Calculated properties

We ran r2SCAN on Al6ON3 (C2/m) and found that its volume is 11.9 Å³/atom. We ran r2SCAN on PdSi6 (palladium silicide) (P3m1) and found that its volume is 19.2 Å³/atom. When Zr2Te3F2 (P-1) is calculated with r2SCAN+rVV10, the volume is 25.4 Å³/atom. When ScNi4Si2 (P42/mnm) is calculated with r2SCAN, the volume is 12.5 Å³/atom. When Ca2Cu5N3 (calcium copper nitride) (P2_1/m) is calculated with r2SCAN, the volume is 13.1 Å³/atom. When B34O9S28 (R3) is calculated with r2SCAN+rVV10, the volume is 13.7 Å³/atom. We ran r2SCAN on Zr4RhSi4 (zirconium rhodium silicide) (C2/m) and found that its volume is 17.1 Å³/atom. We ran r2SCAN on Ba2V3MoAs4 (P4/nmm) and found that its volume is 22.1 Å³/atom.